{"compound": "the reaction Al(CH3)2Cl* → Al(CH3)Cl* + CH3* on Al-terminated Al3Ta(110) precovered with 17.9 Ta per nm²", "system": "1.4 nm² cell", "method": "rev-vdW-DF2", "remark": "this method missed its lab check on clean surfaces' barriers; a bond is so stretched that an adsorbate may be little more than its pieces; an adsorbed state may be short-lived; it may split as it lands; no saddle, as the path falls straight to the products; further bonds break past the saddle", "maximum energy along the proposed reaction path, relative to the adsorbed reactant [eV]": 0.02}
{"compound": "bond-breaking step Mo(PF3)2* → Mo(PF3)* + PF3* on the Mo/Si-terminated (110) slab of tetragonal MoSi2", "method": "r2SCAN+rVV10//rev-vdW-DF2", "remark": "the same calculation in rev-vdW-DF2 missed its lab check; a ligand is bound by another atom than usual; no saddle was found on the path", "maximum energy along the proposed reaction path, relative to the adsorbed reactant [eV]": 0.15}
{"compound": "surface Co(CO)2 splitting into Co(CO) and CO, all adsorbed, on Al/Co-terminated CoAl(110) precovered with 5.5 AlCl per nm²", "system": "cell cross-section 0.91 nm^2", "method": "optB88-vdW//rev-vdW-DF2", "remark": "the same calculation in rev-vdW-DF2 missed its lab check on clean surfaces' barriers; the layer rearranges into a higher form than its reference, and a lower one may exist; no saddle, as the path falls straight to the products", "maximum energy along the proposed reaction path, relative to the adsorbed reactant [eV]": 0.02}
{"compound": "the reaction Al(C2H5)3* → Al(C2H5)2* + C2H5* on Al/Cu-terminated θ-CuAl2(101)", "method": "RPBE//rev-vdW-DF2", "remark": "it probably has a faster way to split; no saddle, as the path falls straight to the products", "maximum energy along the proposed reaction path, relative to the adsorbed reactant [eV]": 0.05, "maximum energy along the proposed reaction path, relative to the gas-phase reactant [eV]": 0.13}
{"compound": "reaction MoCp2Cl2* → MoCpCl2* + (Cp)* on Mo(110) precovered with 5.7 CH3 per nm²", "system": "cell cross-section 1.75 nm^2", "method": "RPBE//rev-vdW-DF2", "remark": "an adsorbed state may be short-lived; no saddle, and the path may rise further; the reactant is unbound in this method, so this means little", "maximum energy along the proposed reaction path, relative to the adsorbed reactant [eV]": 0.20}
{"compound": "the reaction AlCpI2* → AlCpI* + I* on Al/Ir-terminated IrAl(110)", "method": "r2SCAN+rVV10//rev-vdW-DF2", "remark": "the same calculation in rev-vdW-DF2 missed its lab check; an adsorbate's ring lies on the surface, and has nearly left its metal; no saddle was found on the path", "maximum energy along the proposed reaction path, relative to the adsorbed reactant [eV]": 0.30}
{"compound": "reaction Al(CH3)(Cp)* → Al(CH3)* + (Cp)* on Al-terminated NiAl(100)", "method": "RPBE//rev-vdW-DF2", "remark": "an adsorbate's ring lies on the surface, and has nearly left its metal; no saddle, as the path falls straight to the products", "maximum energy along the proposed reaction path, relative to the adsorbed reactant [eV]": 0.11}
{"compound": "SiH2Br2_ads → SiHBr2_ads + H_ads on silicon-terminated Mo5Si3(110)", "method": "r2SCAN+rVV10//rev-vdW-DF2", "remark": "the same calculation in rev-vdW-DF2 missed its lab check; it probably has a faster way to split; no saddle was found on the path", "maximum energy along the proposed reaction path, relative to the adsorbed reactant [eV]": 0.00, "maximum energy along the proposed reaction path, relative to the gas-phase reactant [eV]": -1.59}
{"compound": "HCO* → CO* + H* on Hf/N-terminated HfN(100)", "method": "RPBE//rev-vdW-DF2", "remark": "no saddle was found on the path", "maximum energy along the proposed reaction path, relative to the adsorbed reactant [eV]": 0.64}
{"compound": "the reaction SiH3I* → SiH3* + I* on Si/Ti-terminated C54-TiSi2(131) (axes a < b < c)", "method": "optB88-vdW//rev-vdW-DF2", "remark": "the same calculation in rev-vdW-DF2 missed its lab check; it probably has a faster way to split; no saddle, as the path falls straight to the products; the top lies below the separated reactants or products", "maximum energy along the proposed reaction path, relative to the adsorbed reactant [eV]": -0.03, "maximum energy along the proposed reaction path, relative to the gas-phase reactant [eV]": -1.73}
{"compound": "the reaction RuOF4* → RuOF3* + F* on Ru(0001) precovered with 4.9 C2H5 per nm²", "system": "1.02 nm² cell", "method": "optB88-vdW//rev-vdW-DF2", "remark": "the same calculation in rev-vdW-DF2 missed its lab check on clean surfaces' barriers; the layer has a lower arrangement that the search missed; the layer rearranges into a higher form than its reference, and a lower one may exist; the search may have missed a lower arrangement of the layer; the barrier may be far too high, as the top wasn't joined to the reactant; no saddle, as the path falls straight to the products", "maximum energy along the proposed reaction path, relative to the adsorbed reactant [eV]": 0.34}
{"compound": "dissociation of adsorbed SiH2Cl2 into adsorbed SiH2Cl and Cl on Rh(100)", "method": "optB88-vdW//rev-vdW-DF2", "remark": "the same calculation in rev-vdW-DF2 missed its lab check; it probably has a faster way to split; no saddle was found on the path; a reactant or product has no intact minimum; further bonds break past the saddle", "maximum energy along the proposed reaction path, relative to the adsorbed reactant [eV]": 0.00, "maximum energy along the proposed reaction path, relative to the gas-phase reactant [eV]": -0.70}
{"compound": "the reaction Al(CH3O)(CH3)2* → Al(CH3O)(CH3)* + CH3* on Al-terminated D023-ZrAl3(110)", "method": "optB88-vdW//rev-vdW-DF2", "remark": "the same calculation in rev-vdW-DF2 missed its lab check; no saddle, as the path falls straight to the products; the top lies below the separated reactants or products", "maximum energy along the proposed reaction path, relative to the adsorbed reactant [eV]": -0.07, "maximum energy along the proposed reaction path, relative to the gas-phase reactant [eV]": -2.00}
{"compound": "reaction Al(CH3CH(CH2)CH3)2I* → Al(CH3CH(CH2)CH3)I* + CH3CH(CH2)CH3* on Al/Cu-terminated η2-CuAl(001) (axes b < c < a)", "method": "r2SCAN+rVV10//rev-vdW-DF2", "remark": "the same calculation in rev-vdW-DF2 missed its lab check; no saddle was found on the path", "maximum energy along the proposed reaction path, relative to the adsorbed reactant [eV]": 0.06, "maximum energy along the proposed reaction path, relative to the gas-phase reactant [eV]": -2.09}
{"compound": "reaction SiH2Cl2* → SiHCl2* + H* on Ni/Si-terminated NiSi(111) precovered with 1.9 (Cp) per nm²", "system": "cell cross-section 1.54 nm^2", "method": "RPBE//rev-vdW-DF2", "remark": "an adsorbed state may be short-lived; getting through the layer probably has a higher barrier; no saddle, as the path falls straight to the products; the reactant is unbound in this method, so this means little", "maximum energy along the proposed reaction path, relative to the adsorbed reactant [eV]": 0.07}
{"compound": "reaction Hf(cyclo[CCHCHCHCH])CpCl2* → HfCpCl2* + cyclo[CCHCHCHCH]* on Si-terminated HfSi(210) (axes b < c < a)", "method": "r2SCAN+rVV10//rev-vdW-DF2", "remark": "the same calculation in rev-vdW-DF2 missed its lab check; an adsorbate's ring lies on the surface, and has nearly left its metal; no saddle was found on the path", "maximum energy along the proposed reaction path, relative to the adsorbed reactant [eV]": 0.63}
{"compound": "the reaction IrCl(CO)3* → Ir(CO)3* + Cl* on Ir(111) precovered with 21.3 B per nm²", "system": "1.03 nm² cell", "method": "r2SCAN+rVV10//rev-vdW-DF2", "remark": "the same calculation in rev-vdW-DF2 missed its lab check on clean surfaces' barriers; the surface itself rearranges; an adsorbed state may be short-lived; the layer rearranges into a higher form than its reference, and a lower one may exist; the search may have missed a lower arrangement of the layer; no saddle, as the path falls straight to the products", "maximum energy along the proposed reaction path, relative to the adsorbed reactant [eV]": 0.05}
{"compound": "RuF5(ads) → RuF4(ads) + F(ads) over I-precovered (4.1 per nm²) Ru/Si-terminated RuSi(110) of the CsCl type", "system": "cell cross-section 0.97 nm^2", "method": "optB88-vdW//rev-vdW-DF2", "remark": "the same calculation in rev-vdW-DF2 missed its lab check on clean surfaces' barriers; the surface itself rearranges; an adsorbed state may be short-lived; it may split as it lands; the layer rearranges into a higher form than its reference, and a lower one may exist; no saddle, as the path falls straight to the products; the top lies below the separated reactants or products", "maximum energy along the proposed reaction path, relative to the adsorbed reactant [eV]": -0.03}
{"compound": "Ta(HCl)NCl4* decomposition to TaNCl4* and HCl* over the N-terminated (10-11) facet of epsilon-TaN", "method": "r2SCAN+rVV10//rev-vdW-DF2", "remark": "the same calculation in rev-vdW-DF2 missed its lab check; no saddle, as the path falls straight to the products; a reactant or product has no intact minimum; further bonds break past the saddle", "maximum energy along the proposed reaction path, relative to the adsorbed reactant [eV]": 0.29}